According to HSE06 + one-dimensional multiphonon theory, B on C's site next to Mg on Si's site in 4H-SiC in P63mc (on the quasi-cubic site of C and the quasi-cubic site of Si, net spin 2 μB at charge +1 and 1 μB at charge 0, in a metastable form at charge 0) (remark: one charge is never the lowest (negative U); from an extrapolated curve; other routes probably dominate; such values missed their lab check badly, and real capture can be far faster) has a direct multiphonon capture cross-section at 300 K (electron capture at charge +1) of 1.8e-16 cm², a direct multiphonon capture cross-section at 150 K (electron capture at charge +1) of 2.6e-16 cm², a direct multiphonon capture cross-section at 450 K (electron capture at charge +1) of 1.8e-16 cm², a direct multiphonon capture coefficient at 300 K (electron capture at charge +1) of 3.5e-09 cm³/s and an activation energy of the capture cross-section near 300 K (electron capture at charge +1) of -0.01 eV.
According to HISS + one-dimensional multiphonon theory with HSE06 coupling, a zinc dopant on an indium site in bixbyite In₂O₃ (on the In site with 6 O neighbours at a mean 2.19 Å, net spin 1 μB at charge 0 and 0 μB at charge -1, in a metastable form at charge 0) (remark: the same atoms are lower as another defect; the carrier changes its orbital on the way; the host also self-traps holes; from an extrapolated curve; near or past the s-wave limit, so it only shows fast capture; such values missed their lab check badly, and real capture can be far faster) has a direct multiphonon capture cross-section at 300 K (hole capture at charge -1) of 1.2e-11 cm².